Task: estimate the r²SCAN+SOC result for valence-band holes in orthorhombic calcium zirconate.
Answer: Seebeck coefficient α for a doping density of 1e+18/cm³ at 900 K 916 μV K⁻¹, Seebeck coefficient α for a doping density of 1e+19/cm³ at 900 K 718 μV K⁻¹, Seebeck coefficient α for a doping density of 1e+20/cm³ at 900 K 520 μV K⁻¹ and Seebeck coefficient α for a doping density of 1e+21/cm³ at 900 K 324 μV K⁻¹

Task: estimate the HSE06+SOC result for n-type carriers in HfZrS6 (space group Pm).
Answer: Seebeck coefficient α for a doping density of 1e+18/cm³ at 900 K -638 μV K⁻¹, Seebeck coefficient α for a doping density of 1e+19/cm³ at 900 K -439 μV K⁻¹, Seebeck coefficient α for a doping density of 1e+20/cm³ at 900 K -243 μV K⁻¹ and Seebeck coefficient α for a doping density of 1e+21/cm³ at 900 K -84 μV K⁻¹

Task: estimate the r²SCAN+SOC result for valence-band holes in MgCd4Te5 (space group I-4m2).
Answer: Seebeck coefficient α for a doping density of 1e+18/cm³ at 900 K 630 μV K⁻¹, Seebeck coefficient α for a doping density of 1e+19/cm³ at 900 K 433 μV K⁻¹, Seebeck coefficient α for a doping density of 1e+20/cm³ at 900 K 242 μV K⁻¹ and Seebeck coefficient α for a doping density of 1e+21/cm³ at 900 K 93 μV K⁻¹

Task: estimate the HSE06+SOC result for valence-band holes in TlSbP2S6 (space group P21).
Answer: Seebeck coefficient α for a doping density of 1e+18/cm³ at 900 K 746 μV K⁻¹, Seebeck coefficient α for a doping density of 1e+19/cm³ at 900 K 548 μV K⁻¹, Seebeck coefficient α for a doping density of 1e+20/cm³ at 900 K 349 μV K⁻¹ and Seebeck coefficient α for a doping density of 1e+21/cm³ at 900 K 146 μV K⁻¹

Q: What does r²SCAN+SOC give for n-type carriers in bismuth tungstate (space group Pca21)?
A: The Seebeck coefficient α for a doping density of 1e+18/cm³ at 900 K is -670 μV K⁻¹, the Seebeck coefficient α for a doping density of 1e+19/cm³ at 900 K is -472 μV K⁻¹, the Seebeck coefficient α for a doping density of 1e+20/cm³ at 900 K is -276 μV K⁻¹ and the Seebeck coefficient α for a doping density of 1e+21/cm³ at 900 K is -95 μV K⁻¹.

Task: estimate the r²SCAN+SOC result for n-type carriers in C7H2Ag2O6 (space group C2/c) (remark: The electrons are so heavy that they may hop rather than move in bands, which the calculation assumes).
Answer: Seebeck coefficient α for a doping density of 1e+18/cm³ at 900 K -827 μV K⁻¹, Seebeck coefficient α for a doping density of 1e+19/cm³ at 900 K -629 μV K⁻¹, Seebeck coefficient α for a doping density of 1e+20/cm³ at 900 K -430 μV K⁻¹ and Seebeck coefficient α for a doping density of 1e+21/cm³ at 900 K -229 μV K⁻¹

Q: What does r²SCAN+SOC give for n-type carriers in LiSrAs (space group Pnma)?
A: The Seebeck coefficient α for a doping density of 1e+18/cm³ at 900 K is -668 μV K⁻¹, the Seebeck coefficient α for a doping density of 1e+19/cm³ at 900 K is -471 μV K⁻¹, the Seebeck coefficient α for a doping density of 1e+20/cm³ at 900 K is -282 μV K⁻¹ and the Seebeck coefficient α for a doping density of 1e+21/cm³ at 900 K is -125 μV K⁻¹.

Task: estimate the r²SCAN+SOC result for n-type carriers in gallium telluride (space group R3m) (remark: The undoped crystal's own electrons and holes change the coefficient by 10 μV/K or more up to 10¹⁸ per cm³ at 600 K and up to 10¹⁹ at 900 K, and the second set's often at heavier doping and lower temperature too. Those values hang on the gap, and on giving electrons and holes the same relaxation time. r2SCAN usually makes a gap too narrow. HSE06 gives these bands a gap of 0.87 eV).
Answer: Seebeck coefficient α for a doping density of 1e+18/cm³ at 900 K -196 μV K⁻¹, Seebeck coefficient α for a doping density of 1e+19/cm³ at 900 K -371 μV K⁻¹, Seebeck coefficient α for a doping density of 1e+20/cm³ at 900 K -206 μV K⁻¹ and Seebeck coefficient α for a doping density of 1e+21/cm³ at 900 K -83 μV K⁻¹

Task: estimate the r²SCAN+SOC result for n-type carriers in half-Heusler ScPdSb (remark: The undoped crystal's own electrons and holes change the coefficient by 10 μV/K or more up to 10¹⁸ per cm³ at 300 K, up to 10¹⁹ at 600 K and up to 10²⁰ at 900 K, and the second set's often at heavier doping and lower temperature too. Those values, of which some even have their sign reversed, hang on the gap, and on giving electrons and holes the same relaxation time. HSE06 gives these bands a gap of 0.40 eV).
Answer: Seebeck coefficient α for a doping density of 1e+18/cm³ at 900 K 37 μV K⁻¹, Seebeck coefficient α for a doping density of 1e+19/cm³ at 900 K 1 μV K⁻¹, Seebeck coefficient α for a doping density of 1e+20/cm³ at 900 K -228 μV K⁻¹ and Seebeck coefficient α for a doping density of 1e+21/cm³ at 900 K -157 μV K⁻¹

Q: What does r²SCAN+SOC give for n-type carriers in La2ReO5 (space group I4/m) (remark: The undoped crystal's own electrons and holes change the coefficient by 10 μV/K or more up to 10¹⁹ per cm³ at 900 K, and the second set's often at heavier doping and lower temperature too. Those values, of which some even have their sign reversed, hang on the gap, and on giving electrons and holes the same relaxation time. r2SCAN usually makes a gap too narrow. HSE06 gives these bands a gap of 1.98 eV)?
A: The Seebeck coefficient α for a doping density of 1e+18/cm³ at 900 K is 41 μV K⁻¹, the Seebeck coefficient α for a doping density of 1e+19/cm³ at 900 K is -536 μV K⁻¹, the Seebeck coefficient α for a doping density of 1e+20/cm³ at 900 K is -392 μV K⁻¹ and the Seebeck coefficient α for a doping density of 1e+21/cm³ at 900 K is -193 μV K⁻¹.

Q: What does r²SCAN+SOC give for valence-band holes in orthorhombic dicalcium stannide (remark: The undoped crystal's own electrons and holes change the coefficient by 10 μV/K or more up to 10¹⁹ per cm³ at 600 K and up to 10²⁰ at 900 K, and the second set's often at heavier doping and lower temperature too. Those values, of which some even have their sign reversed, hang on the gap, and on giving electrons and holes the same relaxation time. r2SCAN usually makes a gap too narrow. HSE06 gives these bands a gap of 0.37 eV)?
A: The Seebeck coefficient α for a doping density of 1e+18/cm³ at 900 K is -59 μV K⁻¹, the Seebeck coefficient α for a doping density of 1e+19/cm³ at 900 K is 46 μV K⁻¹, the Seebeck coefficient α for a doping density of 1e+20/cm³ at 900 K is 173 μV K⁻¹ and the Seebeck coefficient α for a doping density of 1e+21/cm³ at 900 K is 60 μV K⁻¹.

Task: estimate the HSE06+SOC result for n-type carriers in BiScO4 (space group Cmmm).
Answer: Seebeck coefficient α for a doping density of 1e+18/cm³ at 900 K -483 μV K⁻¹, Seebeck coefficient α for a doping density of 1e+19/cm³ at 900 K -288 μV K⁻¹ and Seebeck coefficient α for a doping density of 1e+20/cm³ at 900 K -123 μV K⁻¹

Q: What does DFT-HSE06 give for holes in SmAgPb (space group P63mc)?
A: The Seebeck coefficient α for a doping density of 1e+18/cm³ at 900 K is -28 μV K⁻¹, the Seebeck coefficient α for a doping density of 1e+19/cm³ at 900 K is -28 μV K⁻¹, the Seebeck coefficient α for a doping density of 1e+20/cm³ at 900 K is -24 μV K⁻¹ and the Seebeck coefficient α for a doping density of 1e+21/cm³ at 900 K is 24 μV K⁻¹.

Q: What does HSE06+SOC give for n-type carriers in Au3GeP7 (space group P21/m)?
A: The Seebeck coefficient α for a doping density of 1e+18/cm³ at 900 K is -8 μV K⁻¹, the Seebeck coefficient α for a doping density of 1e+19/cm³ at 900 K is -15 μV K⁻¹, the Seebeck coefficient α for a doping density of 1e+20/cm³ at 900 K is -70 μV K⁻¹ and the Seebeck coefficient α for a doping density of 1e+21/cm³ at 900 K is -57 μV K⁻¹.

Q: What does r²SCAN+SOC give for holes in BeGeP2 (space group I-42d) (remark: The undoped crystal's own electrons and holes change the coefficient by 10 μV/K or more up to 10¹⁸ per cm³ at 900 K, and the second set's often at heavier doping and lower temperature too. Those values hang on the gap, and on giving electrons and holes the same relaxation time. r2SCAN usually makes a gap too narrow. HSE06 gives these bands a gap of 1.58 eV)?
A: The Seebeck coefficient α for a doping density of 1e+18/cm³ at 900 K is 658 μV K⁻¹, the Seebeck coefficient α for a doping density of 1e+19/cm³ at 900 K is 470 μV K⁻¹, the Seebeck coefficient α for a doping density of 1e+20/cm³ at 900 K is 277 μV K⁻¹ and the Seebeck coefficient α for a doping density of 1e+21/cm³ at 900 K is 108 μV K⁻¹.

Q: What does HSE06+SOC give for holes in MoAlB MAB phase (space group Cmcm)?
A: The Seebeck coefficient α for a doping density of 1e+18/cm³ at 900 K is -18 μV K⁻¹, the Seebeck coefficient α for a doping density of 1e+19/cm³ at 900 K is -18 μV K⁻¹, the Seebeck coefficient α for a doping density of 1e+20/cm³ at 900 K is -17 μV K⁻¹ and the Seebeck coefficient α for a doping density of 1e+21/cm³ at 900 K is -10 μV K⁻¹.